Simulation summary

With r²SCAN, we obtain for the (100) surface of UCuPO in P4/nmm (5.6 Å film) (remark: doubtful: it includes the strain energy of another functional's geometry) a specific surface energy of 1.3 J/m2. Calculations on Mo at the Sb position (site 1 of 3) in SbTe in P-3m1 (substitution level 1/18) with vdW-DF2 yield a total spin moment per cell of 2.984 μ_B and a maximum spin magnetic moment on a single atom of 2.067 μ_B. With HSE06, we obtain for the (10-10) face of Hf-Pt-Ni-Al compound Hf3Pt2NiAl3 in P-62m (t_film = 12.2 Å) a theoretical band gap E_g of 0.0 eV. Calculations on Cd2SSe in P-1 with HSE06 yield a theoretical width of the largest electronic gap close to E_F of 0.758 eV and a theoretical ε(lowest unoccupied) − ε(highest occupied) of 0.758 eV. Calculations on the (110) face of zirconium lead oxide ZrPbO4 in I4_1md (t_film = 4.9 Å) with r²SCAN+rVV10 yield an electron affinity χ of 6.2 eV. With r²SCANh, we obtain for a neutral F interstitial in B2PSb in R3m (32-atom cell) (remark: doubtful) a total spin moment per cell of 0.500 μ_B and a maximum spin magnetic moment on a single atom of 0.067 μ_B. With r²SCAN, we obtain for the (001) surface of SnO2 in Fd-3m (9.0 Å film) an electron affinity χ of 4.9 eV. When SnO2 (P42/mnm) is measured, the electron affinity is 4.8 eV. With PBEsol, we obtain for As substituting for Sn (8-fold site) in La2Rh4AgSn3 in C222 (1 in 9) an energy of substitution of -0.3 eV. With PBEsol, we obtain for a neutral Zr vacancy (17-fold site) in Zr5Pb3P in P63/mcm (36-atom cell) a density of electronic states g(E) within roughly 0.4 eV on either side of the Fermi level of 0.575 states/eV per atom. With rVV10, we obtain for Sr2SeBr2 in R-3m a lowest Γ-point phonon frequency excluding acoustic modes (imaginary reported as negative) of 56.35 cm-1. Calculations on Zn2Si2P3Sb in C2 with LDA yield a cell volume per atom of 20 Å³/atom. Calculations on the (110) face of LaTeO4F in C2/m (t_film = 11.8 Å) with r²SCAN+D3(BJ)-ATM yield a valence band maximum below the vacuum level of 9.0 eV. Calculations on the (100) face of Pt-Zn-Al compound Pt4ZnAl3 in I4/mmm (t_film = 10.0 Å) with HSE06 yield a work function φ of 5.0 eV. Calculations on the (11-20) face of strontium bismuth oxide SrBiO3 in R-3 (t_film = 12.2 Å) with rVV10 yield a valence band maximum below the vacuum level of 5.3 eV. Calculations on Pu2Pt in Pnma with PBEsol yield a theoretical band gap E_g of 0.0 eV. With HSE06, we obtain for the barium uranium silver sulfide Ba3UAgS6 in R-3c a maximum spin magnetic moment on a single atom of 1.113 μ_B.